| Compound | Theory | Remark | Result |
|---|---|---|---|
| amorphous Ti92Nb8 oxide | r²SCAN+rVV10 | a learned potential made the glass | ⟨Z*⟩ of Nb 6.51 e; ⟨Z*⟩ of O -2.70 e; ⟨Z*⟩ of Ti 5.39 e |
| amorphous hafnium aluminum titanium oxide (Al/(Hf+Al+Ti) = 0.35, Ti/(Hf+Al+Ti) = 0.13) | r²SCAN+rVV10 | a learned potential made the glass | ⟨Z*⟩ of Al 3.04 e; ⟨Z*⟩ of Hf 4.93 e; ⟨Z*⟩ of O -2.32 e; ⟨Z*⟩ of Ti 4.63 e |
| a-Ge–Te–Se–S (37 at.% Ge, 30 at.% Te, 14 at.% Se and 19 at.% S) | r²SCAN+rVV10 | a learned potential made the glass | ⟨Z*⟩ of Ge 2.23 e; ⟨Z*⟩ of S -1.86 e; ⟨Z*⟩ of Se -1.54 e; ⟨Z*⟩ of Te -0.89 e |
| amorphous Ti88Si12 oxide | r²SCAN+rVV10 | a learned potential made the glass | ⟨Z*⟩ of O -2.53 e; ⟨Z*⟩ of Si 4.19 e; ⟨Z*⟩ of Ti 5.18 e |
| a-Ge–Se–S (20 at.% Ge, 71 at.% Se and 9 at.% S) | r²SCAN+rVV10 | a learned potential made the glass | ⟨Z*⟩ of Ge 2.35 e; ⟨Z*⟩ of S -1.22 e; ⟨Z*⟩ of Se -0.51 e |
| a-Na₂O-SiO₂ (25 mol% Na₂O, balance SiO₂) | r²SCAN+rVV10 | a learned potential made the glass | ⟨Z*⟩ of Na 1.06 e; ⟨Z*⟩ of O -1.59 e; ⟨Z*⟩ of Si 3.01 e |
| amorphous hafnium yttrium tantalum oxide (Y/(Hf+Y+Ta) = 0.31, Ta/(Hf+Y+Ta) = 0.1) | r²SCAN+rVV10 | a learned potential made the glass | ⟨Z*⟩ of Hf 4.87 e; ⟨Z*⟩ of O -2.46 e; ⟨Z*⟩ of Ta 5.62 e; ⟨Z*⟩ of Y 3.92 e |
| amorphous tin magnesium gallium oxide (Mg/(Sn+Mg+Ga) = 0.29, Ga/(Sn+Mg+Ga) = 0.07) | r²SCAN+rVV10 | a learned potential made the glass | ⟨Z*⟩ of Ga 3.01 e; ⟨Z*⟩ of Mg 2.12 e; ⟨Z*⟩ of O -2.02 e; ⟨Z*⟩ of Sn 3.98 e |
| a-SiCaBON (29.1 at.% Si, 8.6 at.% Ca, 5.1 at.% B, 22.9 at.% O and 34.3 at.% N) | r²SCAN+rVV10 | a learned potential made the glass | ⟨Z*⟩ of B 2.00 e; ⟨Z*⟩ of Ca 2.44 e; ⟨Z*⟩ of N -2.27 e; ⟨Z*⟩ of O -1.95 e; ⟨Z*⟩ of Si 3.15 e |
| amorphous Zr57Mg29La14 oxide | r²SCAN+rVV10 | a learned potential made the glass | ⟨Z*⟩ of La 4.19 e; ⟨Z*⟩ of Mg 2.12 e; ⟨Z*⟩ of O -2.45 e; ⟨Z*⟩ of Zr 4.94 e |
| a-Si-Ti-O (cation ratio Si:Ti = 95:5) | r²SCAN+rVV10 | a learned potential made the glass; the cells have voids | ⟨Z*⟩ of O -1.63 e; ⟨Z*⟩ of Si 3.25 e; ⟨Z*⟩ of Ti 3.60 e |
| a-GeTeSe (atomic ratio Ge:Te:Se = 10:10:80) | r²SCAN+rVV10 | a learned potential made the glass | ⟨Z*⟩ of Ge 2.46 e; ⟨Z*⟩ of Se -0.39 e; ⟨Z*⟩ of Te 0.76 e |